DFT results

When the Si-Cl pair (Si on Cu's site and Cl on Cu's site) in copper (Fm-3m) (108-site supercell, pair separation 4.53 Å, lattice-site separation 4.37 Å, 2 common host neighbors) is calculated with r²SCAN, the excess relaxation volume of the pair over the two separated defects combined is -0.1 Å^3, the maximum host-atom displacement is 0.11 Å, the q_Bader(Si) is 0.12 e, the shortest Si-Cu interatomic distance is 2.49 Å, the displacement of Si from the ideal lattice site is 0.02 Å and the q_Bader(Cl) is -0.61 e.